r2SCAN predicts that Mg3Ag2Al [Fd-3m] has an ωp of 3.20 eV, an RMS Fermi velocity of 5.75 ×10⁵ m/s and a ρ0λ product of 31.2 ×10⁻¹⁶ Ω m².
r2SCAN gives hexagonal Ti5Ga3Al [P6_3/mcm] an ωp of 1.89 eV, an RMS Fermi velocity of 1.84 ×10⁵ m/s, a ρ0λ product of 28.3 ×10⁻¹⁶ Ω m², a lowest free-carrier plasma energy of 1.54 eV, a largest principal plasma frequency of 2.43 eV and a resistivity × MFP along the best axis of 18.0 ×10⁻¹⁶ Ω m².
r2SCAN+rVV10 predicts that monoclinic Ba6SbSe2I3 [C2/m] has an ωp of 2.92 eV, an RMS Fermi velocity of 6.07 ×10⁵ m/s, a ρ0λ product of 35.7 ×10⁻¹⁶ Ω m², a lowest free-carrier plasma energy of 2.73 eV, a largest principal plasma frequency of 3.02 eV and a resistivity × MFP along the best axis of 33.9 ×10⁻¹⁶ Ω m².
r2SCAN gives SrAgAu4 [F-43m] an ωp of 4.68 eV, an RMS Fermi velocity of 7.86 ×10⁵ m/s and a ρ0λ product of 18.8 ×10⁻¹⁶ Ω m².
r2SCAN predicts that cubic RuRhIn2 [Fm-3m] has an ωp of 5.42 eV, an RMS Fermi velocity of 7.65 ×10⁵ m/s and a ρ0λ product of 13.2 ×10⁻¹⁶ Ω m².
r2SCAN+rVV10 gives Y5Br8 [C2/m] an ωp of 1.30 eV, an RMS Fermi velocity of 2.91 ×10⁵ m/s, a ρ0λ product of 93.0 ×10⁻¹⁶ Ω m², a lowest free-carrier plasma energy of 0.32 eV, a largest principal plasma frequency of 2.17 eV and a resistivity × MFP along the best axis of 36.2 ×10⁻¹⁶ Ω m².
r2SCAN predicts that orthorhombic TiMnSb [Pnma] has an ωp of 1.45 eV, an RMS Fermi velocity of 2.35 ×10⁵ m/s, a ρ0λ product of 58.6 ×10⁻¹⁶ Ω m², a lowest free-carrier plasma energy of 1.18 eV, a largest principal plasma frequency of 1.59 eV and a resistivity × MFP along the best axis of 50.2 ×10⁻¹⁶ Ω m².
r2SCAN gives tetragonal Zr5Ga2Sn [I4/mcm] an ωp of 2.16 eV, an RMS Fermi velocity of 2.35 ×10⁵ m/s, a ρ0λ product of 28.8 ×10⁻¹⁶ Ω m², a lowest free-carrier plasma energy of 2.12 eV, a largest principal plasma frequency of 2.22 eV and a resistivity × MFP along the best axis of 27.2 ×10⁻¹⁶ Ω m².
r2SCAN gives tetragonal MoRu5Ga4 [P4/mmm] an ωp of 5.55 eV, an RMS Fermi velocity of 4.43 ×10⁵ m/s, a ρ0λ product of 8.82 ×10⁻¹⁶ Ω m², a lowest free-carrier plasma energy of 3.33 eV, a largest principal plasma frequency of 6.37 eV and a resistivity × MFP along the best axis of 6.71 ×10⁻¹⁶ Ω m².
r2SCAN+rVV10 gives hexagonal Rb6ScSe4 [P6_3mc] an ωp of 0.88 eV, an RMS Fermi velocity of 2.83 ×10⁵ m/s, a ρ0λ product of 200 ×10⁻¹⁶ Ω m², a lowest free-carrier plasma energy of 0.15 eV, a largest principal plasma frequency of 1.51 eV and a resistivity × MFP along the best axis of 70.1 ×10⁻¹⁶ Ω m².
r2SCAN gives Mn3Sn [Pm-3n] an ωp of 3.48 eV, an RMS Fermi velocity of 3.49 ×10⁵ m/s, a ρ0λ product of 16.9 ×10⁻¹⁶ Ω m² and a current spin polarisation P of 15 %.
r2SCAN+U+rVV10 predicts that trigonal TlAgMnBr6 [P312] has an ωp of 0.76 eV, an RMS Fermi velocity of 2.48 ×10⁵ m/s, a ρ0λ product of 298 ×10⁻¹⁶ Ω m², a lowest free-carrier plasma energy of 0.75 eV, a largest principal plasma frequency of 0.79 eV and a resistivity × MFP along the best axis of 275 ×10⁻¹⁶ Ω m².
r2SCAN gives monoclinic ordered Ba2.5Ca0.5Ga2 [C2/m] an ωp of 0.56 eV, an RMS Fermi velocity of 1.55 ×10⁵ m/s, a ρ0λ product of 256 ×10⁻¹⁶ Ω m², a lowest free-carrier plasma energy of 0.42 eV, a largest principal plasma frequency of 0.67 eV and a resistivity × MFP along the best axis of 191 ×10⁻¹⁶ Ω m².
r2SCAN gives orthorhombic Ba4InSn3 [Pmm2] an ωp of 1.75 eV, an RMS Fermi velocity of 3.48 ×10⁵ m/s, a ρ0λ product of 63.3 ×10⁻¹⁶ Ω m², a lowest free-carrier plasma energy of 0.30 eV, a largest principal plasma frequency of 2.21 eV and a resistivity × MFP along the best axis of 40.2 ×10⁻¹⁶ Ω m².
r2SCAN+U predicts that YW4O12 [Fmmm] has an ωp of 2.89 eV, an RMS Fermi velocity of 6.15 ×10⁵ m/s, a ρ0λ product of 38.8 ×10⁻¹⁶ Ω m², a lowest free-carrier plasma energy of 2.20 eV, a largest principal plasma frequency of 3.89 eV and a resistivity × MFP along the best axis of 22.9 ×10⁻¹⁶ Ω m².
r2SCAN gives ScMg2Rh2 [Cmmm] an ωp of 4.75 eV, an RMS Fermi velocity of 7.05 ×10⁵ m/s, a ρ0λ product of 16.7 ×10⁻¹⁶ Ω m², a lowest free-carrier plasma energy of 4.04 eV, a largest principal plasma frequency of 5.79 eV and a resistivity × MFP along the best axis of 12.2 ×10⁻¹⁶ Ω m².
r2SCAN predicts that monoclinic La6Ru2In [C2/m] has an ωp of 2.95 eV, an RMS Fermi velocity of 3.30 ×10⁵ m/s, a ρ0λ product of 19.4 ×10⁻¹⁶ Ω m², a lowest free-carrier plasma energy of 2.76 eV, a largest principal plasma frequency of 3.07 eV and a resistivity × MFP along the best axis of 17.6 ×10⁻¹⁶ Ω m².
r2SCAN predicts that triclinic Au5GaSn4 [P1] has an ωp of 5.76 eV, an RMS Fermi velocity of 8.72 ×10⁵ m/s, a ρ0λ product of 13.9 ×10⁻¹⁶ Ω m², a lowest free-carrier plasma energy of 5.11 eV, a largest principal plasma frequency of 6.62 eV and a resistivity × MFP along the best axis of 10.8 ×10⁻¹⁶ Ω m².
r2SCAN predicts that cubic TiIrAl3 [Pm-3m] has an ωp of 2.00 eV, an RMS Fermi velocity of 2.16 ×10⁵ m/s and a ρ0λ product of 29.9 ×10⁻¹⁶ Ω m².
r2SCAN predicts that monoclinic Y3Ni3Al8 [C2/m] has an ωp of 2.93 eV, an RMS Fermi velocity of 3.78 ×10⁵ m/s, a ρ0λ product of 23.2 ×10⁻¹⁶ Ω m², a lowest free-carrier plasma energy of 2.41 eV, a largest principal plasma frequency of 3.67 eV and a resistivity × MFP along the best axis of 14.8 ×10⁻¹⁶ Ω m².
r2SCAN gives hexagonal SrTiSn3 [P6_3/mmc] an ωp of 1.86 eV, an RMS Fermi velocity of 2.69 ×10⁵ m/s, a ρ0λ product of 42.6 ×10⁻¹⁶ Ω m², a lowest free-carrier plasma energy of 1.79 eV, a largest principal plasma frequency of 1.89 eV and a resistivity × MFP along the best axis of 42.0 ×10⁻¹⁶ Ω m².
r2SCAN+U gives triclinic Sr2Ca6Mn8O21 [P1] an ωp of 1.65 eV, an RMS Fermi velocity of 3.59 ×10⁵ m/s, a ρ0λ product of 68.3 ×10⁻¹⁶ Ω m², a lowest free-carrier plasma energy of 1.17 eV, a largest principal plasma frequency of 2.33 eV and a resistivity × MFP along the best axis of 36.3 ×10⁻¹⁶ Ω m².
r2SCAN gives ZrTiNb2 [P4mm] an ωp of 4.57 eV, an RMS Fermi velocity of 3.36 ×10⁵ m/s, a ρ0λ product of 8.46 ×10⁻¹⁶ Ω m², a lowest free-carrier plasma energy of 3.90 eV, a largest principal plasma frequency of 4.88 eV and a resistivity × MFP along the best axis of 7.48 ×10⁻¹⁶ Ω m².
r2SCAN gives rhombohedral Sc4CoRu2Ga [R-3m] an ωp of 2.34 eV, an RMS Fermi velocity of 2.62 ×10⁵ m/s, a ρ0λ product of 25.8 ×10⁻¹⁶ Ω m², a lowest free-carrier plasma energy of 1.97 eV, a largest principal plasma frequency of 2.50 eV and a resistivity × MFP along the best axis of 23.0 ×10⁻¹⁶ Ω m².
r2SCAN gives tetragonal NiRuAl2 [P4/mmm] an ωp of 4.86 eV, an RMS Fermi velocity of 7.89 ×10⁵ m/s and a ρ0λ product of 17.3 ×10⁻¹⁶ Ω m².
r2SCAN gives monoclinic Ba4LuPt3O12 [C2/m] an ωp of 0.74 eV, an RMS Fermi velocity of 0.95 ×10⁵ m/s, a ρ0λ product of 94.6 ×10⁻¹⁶ Ω m², a lowest free-carrier plasma energy of 0.53 eV, a largest principal plasma frequency of 1.03 eV and a resistivity × MFP along the best axis of 52.6 ×10⁻¹⁶ Ω m².
r2SCAN gives CaBe2Ge2-type CeIr2Si2 an ωp of 3.08 eV, an RMS Fermi velocity of 3.23 ×10⁵ m/s, a ρ0λ product of 19.1 ×10⁻¹⁶ Ω m², a lowest free-carrier plasma energy of 1.02 eV, a largest principal plasma frequency of 3.70 eV and a resistivity × MFP along the best axis of 13.3 ×10⁻¹⁶ Ω m².
r2SCAN predicts that rhombohedral La3MgZn4 [R-3m] has an ωp of 3.13 eV, an RMS Fermi velocity of 3.75 ×10⁵ m/s, a ρ0λ product of 19.8 ×10⁻¹⁶ Ω m², a lowest free-carrier plasma energy of 2.95 eV, a largest principal plasma frequency of 3.45 eV and a resistivity × MFP along the best axis of 16.5 ×10⁻¹⁶ Ω m².
r2SCAN predicts that orthorhombic CaCd2 [Imma] has an ωp of 4.73 eV, an RMS Fermi velocity of 6.25 ×10⁵ m/s, a ρ0λ product of 15.3 ×10⁻¹⁶ Ω m², a lowest free-carrier plasma energy of 4.71 eV, a largest principal plasma frequency of 4.75 eV and a resistivity × MFP along the best axis of 14.7 ×10⁻¹⁶ Ω m².
r2SCAN predicts that orthorhombic Sc5As2S [Pnma] has an ωp of 1.80 eV, an RMS Fermi velocity of 1.95 ×10⁵ m/s, a ρ0λ product of 31.3 ×10⁻¹⁶ Ω m², a lowest free-carrier plasma energy of 1.45 eV, a largest principal plasma frequency of 2.27 eV and a resistivity × MFP along the best axis of 20.9 ×10⁻¹⁶ Ω m².
r2SCAN gives CrRh2 [I4/mmm] an ωp of 5.27 eV, an RMS Fermi velocity of 3.87 ×10⁵ m/s, a ρ0λ product of 7.62 ×10⁻¹⁶ Ω m², a lowest free-carrier plasma energy of 3.59 eV, a largest principal plasma frequency of 5.94 eV and a resistivity × MFP along the best axis of 6.26 ×10⁻¹⁶ Ω m².
r2SCAN predicts that orthorhombic YPd2Al4 [Pnma] has an ωp of 4.43 eV, an RMS Fermi velocity of 6.01 ×10⁵ m/s, a ρ0λ product of 15.7 ×10⁻¹⁶ Ω m², a lowest free-carrier plasma energy of 2.26 eV, a largest principal plasma frequency of 6.27 eV and a resistivity × MFP along the best axis of 8.08 ×10⁻¹⁶ Ω m².